First-principles data

Q: What does HISS give for Ag on Ti's site in tetragonal SrTiO3 in I4/mcm (net spin 0 μB at charge +1 and 1 μB at charge 0) (remark: the same atoms are lower as another defect; one charge is never the lowest (negative U); depends on the cell's size; may include a distortion of the host itself)?
A: The mass-weighted displacement ΔQ between charge states +1 and 0 is 2.02 amu^½ Å and the ΔR_max between charge states +1 and 0 is 0.16 Å.